Simulation summary

DFT (PBEsol) predicts that the (10-10) surface of La6In2Al in P-62m (14.6 Å film) has a density of states within about 0.2 eV of the Fermi level of 1.517 states/eV per atom.

r2SCAN+D3(BJ)-ATM gives an isolated sheet of MoNbS$_{2}$Se$_{2}$ in #8 (2-layer slab) a density of states within about 0.2 eV of the Fermi level of 0.500 states/eV per atom.

HSE06 hybrid DFT gives VNi in P4/nmm a density of states within about 0.2 eV of the Fermi level of 0.456 states/eV per atom and a mean Fermi velocity of 4.543 10⁵ m/s.

rVV10 gives a sheet of NbCr2Se6 in C2/m (1 layer) a density of states within about 0.2 eV of the Fermi level of 0.445 states/eV per atom, a spin polarisation near the Fermi level of 64.96 % and a largest spin moment on one atom of 2.555 μB.

WC gives the (100) surface of LaCoSi3 in I4mm (8.3 Å film) a density of states within about 0.2 eV of the Fermi level of 0.520 states/eV per atom.

r2SCAN meta-GGA predicts that the (11$\bar{2}$0) face of CrNSiTi in #160 (film 4.3 angstroms in thickness) has a density of states within about 0.2 eV of the Fermi level of 0.476 states/eV per atom, a spin polarisation near the Fermi level of 30.47 % and a largest spin moment on one atom of 2.771 μB.

PBEsol+SOC predicts that Al$_{5}$Co$_{4}$Fe in #123 has a density of states within about 0.2 eV of the Fermi level of 0.485 states/eV per atom, a largest spin moment on one atom of 0.343 μB and a largest orbital moment on one atom, in size of 0.017 μB.

r2SCAN+rVV10 gives the (0001) surface of TiZn6 in R-3m (20.7 Å film) a density of states within about 0.2 eV of the Fermi level of 0.446 states/eV per atom.

HSE06 hybrid DFT predicts that the (100) face of IrRh$_{2}$Zn in #119 (film 5.7 angstroms in thickness) has a density of states within about 0.2 eV of the Fermi level of 0.658 states/eV per atom.

r2SCAN meta-GGA predicts that a (11-20) film of LaHg2 (about 8 Å thick) has a density of states within about 0.2 eV of the Fermi level of 0.909 states/eV per atom.

HSE06 hybrid DFT gives the (11-20) surface of InGa4Bi in P6/mmm (11.8 Å film) (remark: doubtful) a density of states within about 0.2 eV of the Fermi level of 0.411 states/eV per atom.

HSE06 hybrid DFT gives the (001) face of Hf$_{2}$Ni$_{2}$Ti in #71 (film 4.2 angstroms in thickness) a density of states within about 0.2 eV of the Fermi level of 0.750 states/eV per atom.

HSE06 hybrid DFT gives Ti2Ta2Zn in Fmmm a density of states within about 0.2 eV of the Fermi level of 0.747 states/eV per atom.

OFR2 gives the (001) face of CuPdSn in #139 (film 20.3 angstroms in thickness) (remark: doubtful) a density of states within about 0.2 eV of the Fermi level of 0.448 states/eV per atom.

DFT (PBEsol) gives the (110) face of C$_{3}$N$_{2}$Ti$_{8}$ in #12 (film 5.1 angstroms in thickness) a density of states within about 0.2 eV of the Fermi level of 1.142 states/eV per atom.

r2SCAN meta-GGA predicts that the (001) face of CoCrP in #62 (film 9.9 angstroms in thickness) (remark: doubtful) has a density of states within about 0.2 eV of the Fermi level of 0.825 states/eV per atom, a spin polarisation near the Fermi level of 28.01 % and a largest spin moment on one atom of 3.499 μB.

BEEF-vdW gives CaCuIrLa in #38 a density of states within about 0.2 eV of the Fermi level of 0.581 states/eV per atom and a mean Fermi velocity of 3.930 10⁵ m/s.

DFT (PBEsol) predicts that the (101) surface of ZrCo2Ni4 in I4/mmm (3.7 Å film) has a density of states within about 0.2 eV of the Fermi level of 1.233 states/eV per atom, a spin polarisation near the Fermi level of -64.45 % and a largest spin moment on one atom of 1.698 μB.

mBEEF gives a (010) film of Y6C2NTe3 (about 11 Å thick ({11-20} on the underlying hexagonal axes)) a density of states within about 0.2 eV of the Fermi level of 0.398 states/eV per atom.

HSE06 hybrid DFT gives GeLa$_{3}$N in #127 a density of states within about 0.2 eV of the Fermi level of 0.680 states/eV per atom.

BEEF-vdW predicts that the (100) surface of Ir8Cu in I4/mmm (4.0 Å film) has a density of states within about 0.2 eV of the Fermi level of 1.278 states/eV per atom.

r2SCAN meta-GGA predicts that the (110) face of MoNbW$_{2}$ in #216 (film 4.5 angstroms in thickness) (remark: doubtful) has a density of states within about 0.2 eV of the Fermi level of 0.834 states/eV per atom.

PBEsol+SOC gives the (11$\bar{2}$0) face of delafossite CuO$_{2}$Sm (film 3.6 angstroms in thickness) (remark: doubtful) a density of states within about 0.2 eV of the Fermi level of 1.814 states/eV per atom.

DFT (PBEsol) gives the (100) face of Sc$_{4}$Se$_{3}$Si in #139 (film 5.4 angstroms in thickness) (remark: doubtful) a density of states within about 0.2 eV of the Fermi level of 0.489 states/eV per atom.